- In dangling bond (backed by two P and one O) with Si in place of the In near the interface of Al2O3 on In-terminated InP(001), depth 0.4 Å in InP from interface 1, upper cation-terminated InP(001)/Al2O3 interface: DFT (r2SCAN) (remark: one site in one model; one charge is only metastable; a nearby site is lower; a lower state of another sort isn't counted; the same calculation in HSE06 missed its lab check) (0/-1) charge transition level above the VBM of InP 2.63 eV